Computed values

According to PBE0, Lu4S5O (C2, #5) has a computed largest gap near EF of 4.098 eV and a computed electronic gap between occupied and empty levels of 4.098 eV. At the RPBE level, SnHfZr2Pb4O12 (I4mm, #107) shows a me* of 0.34 m_e. According to r²SCAN+D4, a neutral O vacancy in Li2CuO2 (Immm) (25-atom cell) has a net spin magnetisation per cell of 3 μ_B and a maximum local spin moment of 0.595 μ_B. At the GGA-PBE level, a (0001) film of In (about 14 Å thick) shows a lattice constant a of 3.383 Å and a nearest-neighbor distance averaged over all atoms of 3.364 Å. According to DFT-LDA, a neutral Si monovacancy in CaF2-type nickel disilicide (Si-rich case, periodic cell with 24 atoms) (remark: doubtful: it includes the strain energy of another functional's geometry) has an E_f of 1.31 eV. At the DFT-LDA level, the (11-20) Sn2CuCo surface (P-3m1, #164) (film 6.0 angstroms in thickness) shows an electronic density of states near the Fermi level (within about 0.2 eV) of 0.722 states/eV per atom. At the r²SCAN+D3(BJ) level, a substitutional Ga impurity at the Si site (site 2 of 2) in ordered Ge1.5Si1.5N4 (C2, #5) (1 in every 6 substituted) shows a net spin magnetisation per cell of 1 μ_B and a maximum local spin moment of 0.082 μ_B. According to r²SCAN+rVV10, the (10-10) InNiTh surface (P-62m, #189) (film 6.3 angstroms in thickness) has a computed bandgap energy of 0.00 eV. At the DFT-LDA level, ordered NaBiSe1.5S0.5 (Imm2, #44) shows a ρ_calc of 6.245 g/cm3, a nearest-neighbor distance averaged over all atoms of 2.841 Å, a lattice constant a of 5.727 Å, a unit-cell edge length b of 5.779 Å, a c-axis length of 11.78 Å and an average nearest-neighbor distance around S (CN = 6) of 2.873 Å. According to PET-MAD-S 1.6 (machine-learned potential), Mg3Sn (P63/mmc) has a bulk modulus of 47 GPa. At the r²SCAN level, Cd substituting for Li in KLiSe (P4/nmm) (1 in 16) (remark: doubtful) shows a net spin magnetisation per cell of 1 μ_B and a maximum local spin moment of 0.195 μ_B. At the r²SCAN level, a neutral Hf monovacancy in B1 hafnium mononitride (N-rich case, periodic cell with 32 atoms) (remark: doubtful) shows an E_f of -2.34 eV. According to rigid-ion Morse (force field), the (010) surface of ZrTiO4 (P21212) (5.1 Å film) has an E_surf of 1.83 J m⁻². At the GGA-PBEsol level, the (100) surface of TiMoSi2 (Imm2) (4.6 Å film) shows an electronic density of states near the Fermi level (within about 0.2 eV) of 0.639 states/eV per atom. According to GGA-PBE, N substituting for C (site 1 of 2) in HfC (P63mc) (6.25% N) (remark: doubtful) has a net spin magnetisation per cell of 0.278 μ_B and a maximum local spin moment of 0.011 μ_B. According to GGA-PBE, the (100) surface of zirconium orthogermanate (ZrGeO4) (I-4m2, #119) (film 3.8 angstroms in thickness) has a computed direct gap Eg,dir of 3.409 eV. Experiment gives ZnTe (F-43m) a surface energy of 0.56 J/m² ((110) face, fracture energy, fracture experiments). At the PET-OMat-S (machine-learned potential) level, the (11-20) surface of wurtzite ZnTe (P63mc) (4.3 Å film) shows an E_surf of 0.17 J m⁻². At the DFT-LDA level, the (100) Al2GaCa3Sb surface (Imm2, #44) (film 8.6 angstroms in thickness) (remark: doubtful: it includes the strain energy of another functional's geometry) shows an E_surf of 0.88 J m⁻². At the PET-OMat-S (machine-learned potential) level, Cd13K (Fm-3c, #226) shows a heat of formation of -0.05 eV/atom. According to r²SCAN, ordered TlGaSe0.5Te0.5S (Pma2, #28) has a me* of 0.36 m_e. At the PET-OMAD-S (machine-learned potential) level, ZrHf5N6 (P-6m2, #187) shows a C44 of 139.3 GPa and a VRH Poisson's ratio of 0.243. According to r²SCAN, the (111) IrSi2 surface (Fm-3m, #225) (film 9.8 angstroms in thickness) has a work function Φ of 5.22 eV. At the GGA-PBE level, ScBr2Cl (Pm, #6) (remark: doubtful: it relaxed to a cell whose proportions differ from the given one's by over 8%) shows a me* of 1.34 m_e. At the HSE level, a neutral Li self-interstitial in lithium manganese dioxide (LiMnO2) (P2/c, #13) (calculated in a cell of 32 atoms) (remark: doubtful) shows a net spin magnetisation per cell of 1 μ_B.